DFT results

C4H8K2N4NiO10 (0 1 1) in #14, outermost layer 2 H, subsurface H, from the bulk band edges; r2SCAN+U+rVV10; ionization potential: 4.65 eV
Fe2TlS2 (0 4 1) in #63, outermost layer a half layer of Tl, subsurface S, from the bulk band edges; HSE06; ionization potential: 4.50 eV
Ca3GeO (1 0 0) in #62, outermost layer Ca, subsurface CaGeO, from the bulk band edges; r2SCAN (remark: The ionisation energy lies outside the usual range, so it may be wrong); ionization potential: 1.75 eV
beta-Rb2C2O4 (1 1 1), outermost layer O, subsurface Rb, from the bulk band edges; r2SCAN; ionization potential: 5.27 eV
Sn5O10P2 (0 0 1) in #2, outermost layer O, subsurface O and P, from the bulk band edges; HSE06; ionization potential: 6.11 eV
CrMnCuO4 (0 1 1) in #74, outermost layer a half layer of Mn, subsurface Cu, from the bulk band edges; HSE06; ionization potential: 3.52 eV
NaP15 (1 -1 1) in #2, outermost layer 3 P, subsurface 3 P and 3 P, from the bulk band edges; r2SCAN+rVV10; ionization potential: 5.59 eV
CuGaTeSe in Cc, (11-1) surface, ending in Se over Ga, from the bulk band edges; HSE06; ionization potential: 5.45 eV
ZnBa2S3 (0 0 1) in #62, outermost layer Ba, subsurface S, from the bulk band edges; r2SCAN+rVV10; ionization potential: 4.24 eV
CuP2 in P21/c, (001) surface, ending in CuP over P, from the bulk band edges; HSE06; ionization potential: 5.37 eV
CaAl2O7B2 (0001) in #167, outermost layer a half layer of Ca, subsurface O3B, from the bulk band edges; HSE06; ionization potential: 5.98 eV
AlOCl (0 1 0) in #29, outermost layer Cl, subsurface Al, from the bulk band edges; HSE06; ionization potential: 9.00 eV